Ta-Nb-W compound Ta4Nb3W (space group Pmna)
functional: r2SCAN
formation energy: -0.01 eV per atom

cobalt rhodium antimonide CoRhSb2 (space group P-3m1)
functional: r2SCAN
formation energy: -0.27 eV per atom

bismuth cadmium fluoride BiCdF6 (space group P-31c)
functional: r2SCAN
formation energy: -2.26 eV per atom

CsKSiTeS2 (space group C2/m)
functional: r2SCAN+rVV10
formation energy: -1.15 eV per atom

chromium manganese cobalt germanide CrMn4Co10Ge5 (space group R-3m)
functional: r2SCAN
formation energy: -0.24 eV per atom

LiTa2SbO8 (space group Cmmm)
functional: r2SCAN
formation energy: -2.56 eV per atom

Th-Au compound ThAu (space group Cmcm)
functional: r2SCAN
formation energy: -0.67 eV per atom

K2GeSe3 (space group P-1)
functional: r2SCAN+rVV10
formation energy: -1.01 eV per atom

Cs2SeBr2F4 (space group I4/mmm)
functional: r2SCAN+rVV10
formation energy: -1.98 eV per atom

K6SnBr8 (space group R-3)
functional: r2SCAN+rVV10
formation energy: -1.72 eV per atom

Sc3N2S (space group P63/mmc)
functional: r2SCAN
formation energy: -2.14 eV per atom

β-GaBr2
functional: r2SCAN+rVV10
formation energy: -0.81 eV per atom